DFT results

r²SCAN+D4 predicts that alpha-Li2IrO3 (C2/m) has a net moment of 0.00 μB per atom.

r2SCAN predicts that Rb₂AmO₃ (C2/m, #12) has a net moment of 0.83 μB per atom.

r²SCAN+rVV10 gives Cr(O₂)F₂ (C2/m, #12) a net moment of 0.00 μB per atom.

r2SCAN predicts that CrAs₂F (P1̄, #2) has a net moment of 0.00 μB per atom.